Calculated properties

According to r2SCAN, tetragonal Sn₃Pt₁₂Hf [P4/mmm, No. 123] has an abs. cross section per particle volume (small sphere in water, 400–700 nm) of 8.9 μm²/μm³ and an abs. cross section per particle volume (small sphere in water, 700–1350 nm) of 2.3 μm²/μm³.